amorphous In-Ga oxide (In:Ga = 3:1), In atom (bonded to 5 O; 2.58 Å from the defect) at interstitial H (charge +1; as a hydroxyl; nearest metals Ga at 2.4 Å, In at 2.5 Å, Ga at 2.5 Å, In at 2.6 Å and In at 3.3 Å)
functional: LAK on r2SCAN geometries
remark: such values missed their lab check, which had only other elements; a learned potential made the glass
¹¹⁵In quadrupole coupling C_Q (eQV_zz/h): -50 MHz

amorphous InGaZnO4 of low density (5.53 g/cm³), In atom (bonded to 5 O; 2.52 Å from the defect) at interstitial H (charge -1; as a hydroxyl; nearest metals In at 2.5 Å, In at 2.7 Å, Ga at 2.9 Å, In at 3.0 Å and Ga at 3.0 Å)
functional: LAK on r2SCAN geometries
remark: such values missed their lab check, which had only other elements; a learned potential made the glass; it may ionize in a larger cell; metals trap two of the electrons, and in HSE06 such forms are almost never as stable as charge +1; the sign means little, as η is near 1
¹¹⁵In quadrupole coupling C_Q (eQV_zz/h): -216 MHz

a-In–Ga–Zn–O with cation ratio In:Ga:Zn = 2:1:1, In atom (bonded to 6 O; 3.84 Å from the defect) at interstitial H (charge -1; as H on metal; nearest metals Ga at 1.6 Å, In at 2.1 Å, Ga at 2.9 Å, Ga at 3.3 Å and Ga at 3.7 Å)
functional: HSE06 on r2SCAN geometries
remark: such values missed their lab check, which had only other elements; a learned potential made the glass; usually not the lowest form at this charge; includes a lasting rearrangement of the glass; the sign means little, as η is near 1
¹¹⁵In quadrupole coupling C_Q (eQV_zz/h): -115 MHz

amorphous In-Ga-Zn oxide (In:Ga:Zn = 4:2:3), In atom (bonded to 5 O and 1 H; to 5 O without the defect; 2.26 Å from the defect) at an O vacancy holding two H (charge 0; as two H on metals; the missing O was bonded to 4 In; nearest metals In at 2.1 Å, In at 2.2 Å, In at 2.6 Å, In at 2.6 Å and In at 3.3 Å)
functional: LAK on r2SCAN geometries
remark: such values missed their lab check, which had only other elements; a learned potential made the glass
¹¹⁵In quadrupole coupling C_Q (eQV_zz/h): -363 MHz

a-In–Ga–Zn–O with cation ratio In:Ga:Zn = 4:1:1, In atom (bonded to 5 O; 3.23 Å from the defect) at interstitial H (charge -1; as H on metal; nearest metals In at 1.8 Å, In at 2.1 Å, Zn at 2.2 Å, Zn at 2.8 Å and Ga at 3.0 Å)
functional: r2SCAN
remark: such values missed their lab check, which had only other elements; a learned potential made the glass; the structure isn't a minimum in HSE06; usually not the lowest form at this charge; the sign means little, as η is near 1
¹¹⁵In quadrupole coupling C_Q (eQV_zz/h): 165 MHz
electric-field-gradient (EFG) asymmetry η: 0.97